DFT results

With MACE-MPA-0 (machine-learned potential), we obtain for Pd$_2$PtSc$_3$ (P4/mmm, No. 123) a C$_{44}$ of 45.82 GPa, a VRH Poisson's ratio of 0.351, an aggregate compressional wave velocity V$_P$ of 4.364 km/s, an isotropic aggregate V$_S$ of 2.093 km/s and a θ$_D$^el of 266.9 K.